First-principles data

crystal & case & method & remark & result \\
\hline
Si$_{40}$C$_{44}$H$_{60}$ model of a-SiC:H at 42 at% H & reaction Si-Si + H2O → Si-OH + H-Si of one molecule with one Si-Si bond, at one 2.4 Å bond picked as typical, with the attacked Si bonded to 1 H, 1 C and 2 Si, and the leaving Si to 3 C and 1 Si at angles of 89°, 111° and 119° to the bond, before the molecule comes & r2SCAN+rVV10 & the glass is a bond-switching model & Bader charge of the attacked Si 1.09 e; Bader charge of the leaving Si 2.21 e \\
the gas-phase ion-pair formation e⁻ + AuMe(CNMe) → AuMe⁺ + CNMe⁻ (as loosely held pieces) + e⁻ & CNMe: methyl isocyanide & CCSD(T)//ωB97X-D3(BJ) & not checked against measurements & thermochemical threshold energy at 0 K 11.42 eV \\
wurtzite-type AlN with indium on 25% of the cation sites, segregated to every second (0001) plane & stress-free conditions, Al$_{36}$In$_{12}$N$_{48}$ computational cell, concerted polarization reversal of the whole cell via the layered hexagonal geometry & HSE06 on r2SCAN+rVV10 geometries & not checked against measurements & switching barrier 381.4 meV per formula unit \\
the transition state of the gas-phase reaction HCl + Si(CH3)(OSiH3)3 → CH4 + SiCl(OSiH3)3 & singlet path; second reactant: a molecular model of a methyl; surface modeled: a low-k organosilicate & ωB97X-D3(BJ) & - & Si-Cl distance (forming bond) 2.81 Å; Si-Cl Mayer bond order (forming bond) 0.31 \\